an isolated pair of neutral Ta and Pb atoms, lowest electronic state found, relative to the separate atoms
functional: scalar-relativistic LDA
remark: not checked against measurements; lacks spin-orbit coupling, which matters here
interatomic potential energy U(r) at r = 2 Å: 1.637 eV
interatomic potential energy U(r) at r = 2.2 Å: -1.756 eV
interatomic potential energy U(r) at r = 2.4 Å: -2.956 eV

pair of neutral Re and Ir atoms in vacuum, zero of energy at infinitely separated atoms, lowest electronic state obtained
functional: scalar-relativistic ωB97M-V
remark: not checked against measurements
interatomic potential energy U(r) at r = 0.45 Å: 7594.6 eV
interatomic potential energy U(r) at r = 0.5 Å: 5333.3 eV
interatomic potential energy U(r) at r = 0.6 Å: 2695.7 eV
interatomic potential energy U(r) at r = 0.7 Å: 1473.4 eV
interatomic potential energy U(r) at r = 0.8 Å: 840.2 eV
interatomic potential energy U(r) at r = 0.9 Å: 491.9 eV

pair of neutral Tc and Re atoms in vacuum, zero of energy at infinitely separated atoms, lowest electronic state obtained
functional: scalar-relativistic ωB97M-V
remark: not checked against measurements; lacks spin-orbit coupling, which matters here
interatomic potential energy U(r) at r = 1.8 Å: -0.314 eV
interatomic potential energy U(r) at r = 2 Å: -1.139 eV